Computed values

With HSE06 hybrid DFT, we obtain for Y5Ni2Te (Fmmm, no. 69) a DOS within ~0.4 eV of E_F of 0.693 states/eV per atom.
Calculations on a lead dopant on an indium site (site 3 of 5) in Ca3In12Sn (P4/mmm, no. 123) (1-in-24 replacement) with DFT (PBEsol) yield a DOS within ~0.4 eV of E_F of 0.487 states/eV per atom.
With r2SCAN meta-GGA, we obtain for V2Pt9Au (P4/mmm, no. 123) a DOS within ~0.4 eV of E_F of 0.866 states/eV per atom, a spin polarization P close to the Fermi level of 30.45 % and a largest single-site spin moment (m_max) of 1.269 μ_B.
Calculations on Fe8Co2Si (C2/m, no. 12) with DFT (PBEsol) yield a DOS within ~0.4 eV of E_F of 0.865 states/eV per atom, a spin polarization P close to the Fermi level of -6.31 %, a G_Hill of 101.9 GPa, a polycrystalline Young's modulus (Hill) of 263.6 GPa, a largest single-site spin moment (m_max) of 2.488 μ_B and a Poisson's ratio (Voigt–Reuss–Hill average) of 0.294.
Calculations on a titanium dopant on a hafnium site in HfZr2MoN4 (P3m1, no. 156) (1-in-4 replacement) with r2SCAN+SOC yield a DOS within ~0.4 eV of E_F of 0.500 states/eV per atom.
Calculations on TaRuNiSi3 (Cm) with mBEEF yield a DOS within ~0.4 eV of E_F of 0.371 states/eV per atom.
With r2SCAN meta-GGA, we obtain for a scandium dopant on a niobium site in Nb3Te4 (P63/m, no. 176) (8.33% Sc doping) a DOS within ~0.4 eV of E_F of 0.369 states/eV per atom.
With DFT (PBEsol), we obtain for Ba3FeTa2O9 (P-3m1, no. 164) a DOS within ~0.4 eV of E_F of 0.198 states/eV per atom, a spin polarization P close to the Fermi level of -99.96 % and a largest single-site spin moment (m_max) of 3.558 μ_B.
With DFT-LDA, we obtain for a neutral sulfur-site vacancy (next to 2 Re and 1 V) in V2ReMoS8 (Pmm2, no. 25) (supercell size: 24 atoms) a DOS within ~0.4 eV of E_F of 0.415 states/eV per atom.
With HSE06 hybrid DFT, we obtain for Zn7Al (P-6m2, no. 187) a DOS within ~0.4 eV of E_F of 0.168 states/eV per atom.
Calculations on CuTeSe (P213, no. 198) with vdW-DF yield a DOS within ~0.4 eV of E_F of 0.688 states/eV per atom.
With DFT (PBEsol), we obtain for Hf substituting for Cr in C11b Cr2Al (I4/mmm) (1 in 18) a DOS within ~0.4 eV of E_F of 0.785 states/eV per atom.